First-principles data

crystal  space group  system  theory  remark  ΔE_sub [eV]
MgCdSe2  Pmc21  Zn substituting for Cd, 1 in 8  HSE06  doubtful: it includes the strain energy of another functional's geometry  -0.16
Ga3AlN3As  Pm  In substituting for Ga (site 4 of 6), 1 in 12  MACE-MPA-0 (machine-learned potential)  -  0.34